Calculated properties

| crystal | space group | system | method | remark | result |
|---|---|---|---|---|---|
| triclinic Zr3CN2 | P-1, No. 2 | neutral N vacancy (V_{N}) (site 3 of 3), 24-atom supercell | DFT (PBE) | - | DOS within ~0.4 eV of E_F 0.307 states/eV per atom |
| tetragonal Pt2Si | I4/mmm, No. 139 | Cu substituting for Pt (Cu_{Pt}), sublattice concentration 1/16 | DFT (PBEsol) | - | DOS within ~0.4 eV of E_F 0.277 states/eV per atom |
| hexagonal LaPd5 | P6/mmm, No. 191 | neutral La vacancy (V_{La}), 36-atom supercell | rSCAN | - | DOS within ~0.4 eV of E_F 0.798 states/eV per atom |
| monoclinic LiAg3Se2 | C2/m, No. 12 | - | PBE+D3 | doubtful | DOS within ~0.4 eV of E_F 0.048 states/eV per atom |
| Pt2Pd2GeSi3 | Pm | Bi substituting for Si (site 3 of 3), under -1.6% of biaxial strain in the (001) plane (on the ordered crystal's own axes), 16.7% Bi | BLYP | - | DOS within ~0.4 eV of E_F 0.364 states/eV per atom |
| rhombohedral Hf3ZrMo2N6 | R3, No. 146 | Na substituting for Zr (Na_{Zr}), sublattice concentration 1/4 | DFT (PBEsol) | - | DOS within ~0.4 eV of E_F 0.436 states/eV per atom |
| tetragonal LaPd2Ge2 | I4/mmm, No. 139 | - | r2SCAN meta-GGA | - | DOS within ~0.4 eV of E_F 0.533 states/eV per atom |
| orthorhombic PtNi3Si4 | Pmc21, No. 26 | Sn substituting for Si (Sn_{Si}) (site 2 of 4), 12.5% Sn substitution | revPBE | - | DOS within ~0.4 eV of E_F 0.291 states/eV per atom |
| tetragonal La2H5 | I41/amd, No. 141 | neutral H vacancy (V_{H}) (14-fold site), 28-atom supercell | DFT (PBEsol) | doubtful: the average over energy may be far from the value at the Fermi level itself, and can even change the other way | DOS within ~0.4 eV of E_F 0.197 states/eV per atom |
| cubic Ti4CN3 | Pm-3m, No. 221 | - | DFT (PBEsol) | - | DOS within ~0.4 eV of E_F 0.351 states/eV per atom; Hill shear modulus 220.1 GPa; VRH-averaged elastic modulus E 528.6 GPa; energy of mixing ΔE_mix (reference states: TiN and TiC, both in space group Fm-3m) -28.04 meV per atom; Hill-averaged Poisson ratio 0.201; isotropic aggregate V_P 10.43 km/s |
| triclinic HfZrTi2Si4 | P-1, No. 2 | - | r2SCAN meta-GGA | - | DOS within ~0.4 eV of E_F 0.335 states/eV per atom |
| GeC3Si12 | Pm | - | DFT (PBEsol) | - | DOS within ~0.4 eV of E_F 0.133 states/eV per atom; energy of mixing ΔE_mix (reference states: GeSi3 and CSi3, both in space group R3m) 69.82 meV per atom |
| Hf5NbC6 | P-3m1 | neutral C vacancy (site 1 of 3), 48-atom cell | DFT-LDA | - | DOS within ~0.4 eV of E_F 0.233 states/eV per atom |
| monoclinic Co8As3P | Pm, No. 6 | - | DFT (PBEsol) | doubtful | DOS within ~0.4 eV of E_F 0.943 states/eV per atom; spin polarization near the Fermi level -16.25 % |
| θ-TaN | P-6m2, No. 187 | C substituting for N (C_{N}), sublattice concentration 1/18 | r2SCAN meta-GGA | doubtful | DOS within ~0.4 eV of E_F 0.128 states/eV per atom |
| tetragonal CaCdBiF | P4/nmm, No. 129 | - | r2SCAN meta-GGA | - | DOS within ~0.4 eV of E_F 0.023 states/eV per atom |